DFT results

compound, symmetry, case, functional, substitution energy [eV]
Mo2VNbB4, "Amm2, No. 38", "point defect Al_B (site 1 of 3), 1 in 12", DFT (r2SCAN), 2.91